transition-state theory on optB88-vdW//r2SCAN+rVV10 predicts that the reaction O-H* + Mo(MeCp)(CO)2(NO) → O-Mo(CO)2(NO)* + MeCpH (Mo(MeCp)(CO)2(NO) = dicarbonyl(methylcyclopentadienyl)(nitrosyl)molybdenum) at a full inhibitor layer of bis(dimethylamino)dimethylsilane (bound by SiMe2(NMe2)2 + H* → SiC4H12N* + C2H7N; 2.1 per nm²) on a-SiO2 with a surface OH coverage of 4.1 per nm² (at a gas pressure of 10 Pa, in a 1.45 nm² simulation cell) (remark: not checked against measurements; one patch of a glass that a learned potential made; the slab has a lower form; with estimated vibrations) has an Arrhenius activation energy for desorption of the gaseous product at 250 °C of 0.62 eV and a 250 °C desorption rate constant of the gaseous product, as log10(k/s⁻¹) of 11.7.
HSE06-D3(BJ)//r2SCAN+rVV10 predicts that the reaction MoCl5 → MoCl4* + Cl* at a full inhibitor layer of 3-hexyne (bound by hexyne + H* → C6H11*; 2.8 per nm²) on w-CoO(0001) with a bridging OH density of 5.7 × 10¹⁴ cm⁻² (Co native oxide model) (slab cell with a surface area of 1.40 nm²) (remark: not checked against measurements; from a constrained structure, not a true saddle; its electronic state is in doubt) has an apparent activation energy relative to the separated reactants of 0.69 eV and a shift of the transition-state energy by the inhibitor, inhibited less uninhibited surface, each at its best site of 4.92 eV.
transition-state theory on HSE06-D3(BJ)//r2SCAN+rVV10 predicts that bis(acetylacetonato)dicarbonylruthenium adsorbed on silicon (100) surface, 2×1 dimer reconstruction, with one hydrogen atom on each dimer atom (at a gas pressure of 10 Pa, in a 2.36 nm² simulation cell) (remark: not checked against measurements) has a log10 of the equilibrium site occupancy (fraction of sites) by the intact molecule at 250 °C, neglecting reactions of -8.8.
transition-state theory on r2SCAN+rVV10 predicts that the reaction Hf(NEtMe)4 → C12H31HfN4* + H* (by C-H scission; Hf(NEtMe)4 = tetrakis(ethylmethylamido)hafnium) on model Ru native oxide: disordered RuO2 overlayer on Ru(0001), 3.8 OH per nm² (at a gas pressure of 10 Pa, in a 1.57 nm² simulation cell) (remark: this method missed its lab check on sticking probabilities; a lower, reacted state exists; a structure isn't fully relaxed; includes a change of the surface's moments; includes a rearrangement of the surface; one patch of a glass that a learned potential made; the product can fall back, so it assumes a further step that takes 1 s) has a log10 of the net rate per site in s⁻¹ at 150 °C, for this reaction in the absence of competing ones of 0.2, a log10 of the net rate per site in s⁻¹ at 250 °C, for this reaction in the absence of competing ones of 0.2, a log10 of the net rate per site in s⁻¹ at 350 °C, for this reaction in the absence of competing ones of 0.1 and a log10 of the net rate per site in s⁻¹ at 450 °C, for this reaction in the absence of competing ones of 0.1.
RPBE//r2SCAN+rVV10 predicts that the reaction Hf(MeCp)2Me2 → Hf(MeCp)2Me* + Me* (Hf(MeCp)2Me2 = dimethylbis(methylcyclopentadienyl)hafnium) on bare TiN(100) (1.78 nm² cell) (remark: not checked against measurements) has a ΔE_rxn (separated reactants → adsorbed products, surface annealed) of 1.83 eV.
optB88-vdW//r2SCAN+rVV10 gives the reaction HfCl4 → HfCl3* + Cl* at a full inhibitor layer of phenylphosphonic acid (bound by PhPO3H2 + OH* → PC6H5O3* + H* + H2O; 3.3 per nm²), less one molecule per cell, on amorphous HfO2 with 6.7 OH per nm² (1.19 nm² cell) (remark: not checked against measurements; one patch of a glass that a learned potential made) an apparent activation energy relative to the separated reactants of -0.76 eV, an activation energy Ea referenced to the adsorbed state of 0.89 eV and a shift of the transition-state energy by the inhibitor, inhibited less uninhibited surface, each at its best site of 1.24 eV.
transition-state theory on r2SCAN+rVV10 gives the reaction C2F3O* + H2O → C2HF3O + OH* at a full inhibitor layer of CF3COOH (bound by CF3COOH → C2OF3* + O* + ½ H2; 3.4 per nm²) on bare W(110) (1.48 nm² cell, gas at 10 Pa) (remark: this method missed its lab check on layers' densities and losses) an Arrhenius Ea of the reaction from the adsorbed state at 250 °C of 0.66 eV, a log10 of the forward prefactor in s⁻¹ at 250 °C, with the adsorbed state as the initial state of 11.5, a log10 of the rate constant from the adsorbed state in s⁻¹ at 250 °C of 5.1, a log10 of the back-reaction rate constant in s⁻¹ at 250 °C of 8.3, an Arrhenius activation energy for desorption of the gaseous product at 250 °C of 1.54 eV and a log10 of the pre-exponential of the product desorption step in s⁻¹ at 250 °C of 19.9.
transition-state theory on ωB97M-V//r2SCAN+rVV10 predicts that the reaction C3H9OSi* + H* → C3H10OSi at a full inhibitor layer of (dimethylamino)trimethylsilane (bound by SiMe3(NMe2) + H* → SiC3H9* + C2H7N; 2.3 per nm²) on hydroxylated rutile SnO2(110), with 4.7 terminal OH and 4.7 bridging OH per nm² (1.29 nm² cell) (remark: r2SCAN+rVV10 missed its lab check on layers' densities and losses; sensitive to the slab's thickness) has an Arrhenius activation energy for desorption of the gaseous product at 250 °C of 2.16 eV and a 250 °C desorption rate constant of the gaseous product, as log10(k/s⁻¹) of -2.0.
r2SCAN+rVV10 gives a full inhibitor layer of dichlorodimethylsilane (bound by SiMe2Cl2 → SiC2H6Cl* + Cl*) on clean copper (111) surface (supercell area 1.48 nm², surface density 2.0 molecules per nm²) (remark: this layer may not form) a mean d(Si-Cu) of the bonds to the surface of 2.48 Å, a mean d(Cl-Cu) of the bonds to the surface of 2.57 Å, a mean Bader (QTAIM) charge of a molecule's largest adsorbed fragment of -0.04 e and a dipole moment change per cell with respect to the uninhibited surface (positive end outward = positive) of 0.43 e Å.
RPBE//r2SCAN+rVV10 gives the reaction HfCp(NMe2)3 → Hf(C5H5)(NMe2)2* + NMe2* (HfCp(NMe2)3 = (cyclopentadienyl)tris(dimethylamido)hafnium) on Ru(0001), with a quarter layer of O in hcp hollows (2×2) (1.01 nm² cell) (remark: not checked against measurements) a ΔE_rxn (separated reactants → adsorbed products, surface annealed) of 0.99 eV.
rev-vdW-DF2//r2SCAN+rVV10 predicts that the reaction O-[C5H13O2Si]* + HfCl4 → O-HfCl3* + [C5H13O2Si]Cl at a full inhibitor layer of trimethoxy(propyl)silane (bound by Si(nPr)(OMe)3 + H* → SiC5H13O2* + CH4O; 2.0 per nm²), less one molecule per cell, on a-WO3 with 4.1 OH/nm² (W native oxide model) (slab cell with a surface area of 1.46 nm²) (remark: not checked against measurements; a higher saddle may lie on the way; an unconfirmed saddle; one patch of a glass that a learned potential made) has an apparent activation energy relative to the separated reactants of 1.16 eV and an activation energy Ea referenced to the adsorbed state of 2.46 eV.
transition-state theory on optB88-vdW//r2SCAN+rVV10 gives the reaction C4H10O3P* + H2 → BuPO3H2 + H* at a full inhibitor layer of butylphosphonic acid (bound by BuPO3H2 → PC4H10O3* + ½ H2; 5.4 per nm²) on clean cobalt (0001) surface (at a gas pressure of 10 Pa, in a 1.47 nm² simulation cell) (remark: r2SCAN+rVV10 missed its lab check on layers' densities and losses; the loss may only thin the layer) a log10 of the net rate per site in s⁻¹ at 150 °C, for this reaction in the absence of competing ones of -10.1, a log10 of the net rate per site in s⁻¹ at 250 °C, for this reaction in the absence of competing ones of -6.8, a log10 of the net rate per site in s⁻¹ at 350 °C, for this reaction in the absence of competing ones of -5.2 and a log10 of the net rate per site in s⁻¹ at 450 °C, for this reaction in the absence of competing ones of -4.1.
transition-state theory on rev-vdW-DF2//r2SCAN+rVV10 predicts that the reaction MoO2Cl2 → MoO2Cl* + Cl* at a full inhibitor layer of pyridine (bound by pyridine → C5H4N* + ½ H2; 5.2 per nm²), less one molecule per cell, on bare cubic TaN(100), distorted (1.54 nm² cell, gas at 10 Pa) (remark: not checked against measurements; a lower path may exist; from a constrained structure, not a true saddle; its electronic state is in doubt; the ideal slab's distortion is peculiar to this cell; the product can fall back, so it assumes a further step that takes 1 s; the top may be a constrained point on the way into the layer; with estimated vibrations) has a log10 of the net rate per site in s⁻¹ at 250 °C, for this reaction in the absence of competing ones of -6.8, a log10 of the net rate per site in s⁻¹ at 400 °C, for this reaction in the absence of competing ones of -3.5 and a log10 of the net rate per site in s⁻¹ at 550 °C, for this reaction in the absence of competing ones of -2.7.
ωB97M-V//r2SCAN+rVV10 predicts that the reaction N-H* + Hf(NMe2)4 → N-Hf(NMe2)3* + HNMe2 (Hf(NMe2)4 = tetrakis(dimethylamido)hafnium) at a full inhibitor layer of (dimethylamino)trimethylsilane (bound by SiMe3(NMe2) + H* → SiC3H9* + C2H7N; 2.5 per nm²), less one molecule per cell, on amorphous Si2N2O surface terminated with 1.7 NH2, 3.4 OH and 3.4 NH groups per nm² (slab cell with a surface area of 1.18 nm²) (remark: not checked against measurements; its edge-sharing tetrahedra may be unusually reactive; one patch of a glass that a learned potential made; the slab has a lower form) has an apparent activation energy relative to the separated reactants of 0.31 eV, an activation energy Ea referenced to the adsorbed state of 1.25 eV, a shift of the transition-state energy by the inhibitor, inhibited less uninhibited surface, each at its best site of 1.39 eV, a reaction energy to the adsorbed products, relative to the separated reactants of -0.58 eV and a ΔEr for non-interacting reactants going to non-interacting products of -0.69 eV.
HSE06-D3(BJ)//r2SCAN+rVV10 predicts that the reaction Ru(C6H6)(chd·H)* + H2 → RuH(C6H6)* + chd·H2 on a-Al2O3 (7.2 OH/nm²) bearing O-Ru(C6H6)(chd·H)* formed by O-H* + Ru(C6H6)(chd) → O-Ru(C6H6)(chd·H)* (slab cell with a surface area of 1.11 nm²) (remark: not checked against measurements; one patch of a glass that a learned potential made; the slab has a lower form) has a reaction energy to the adsorbed products, relative to the separated reactants of 0.35 eV, a ΔEr for non-interacting reactants going to non-interacting products of 1.24 eV and a byproduct desorption energy, E_des of 0.90 eV.
transition-state theory on HSE06-D3(BJ)//r2SCAN+rVV10 gives H2 adsorbed on β-Si3N4(0001) with 6.0 OH and 6.0 NH per nm², carrying the product of O-H* + RuCpEt(CO)2 → O-Ru(C5H5)(CO)2* + C2H6 (slab cell with a surface area of 1.50 nm²) (remark: not checked against measurements; the slab has a lower form) an Arrhenius Ea for molecular desorption at 250 °C of 0.00 eV, a 150 °C rate constant for desorption as the intact molecule, as log10(k/s⁻¹) of 12.8, a 250 °C rate constant for desorption as the intact molecule, as log10(k/s⁻¹) of 12.8, a 350 °C rate constant for desorption as the intact molecule, as log10(k/s⁻¹) of 12.8 and a 450 °C rate constant for desorption as the intact molecule, as log10(k/s⁻¹) of 12.8.
r2SCAN+rVV10 gives the reaction [C2H3O2]* + Ru(tmm)(CO)3 → [C2H3O2]Ru(tmm)(CO)2* + CO (Ru(tmm)(CO)3 = tricarbonyl(trimethylenemethane)ruthenium) at a full inhibitor layer of acetic acid (bound by AcOH → C2H3O2* + ½ H2; 7.2 per nm²), less one molecule per cell, on bare Pt(111) (1.67 nm² cell) (remark: an unconfirmed saddle) a transition-state Bader charge of the reacting O atom of -1.23 e, a transition-state Bader charge of the reacting Ru atom of 0.90 e and a transition-state Bader charge of the reacting C atom of 1.16 e.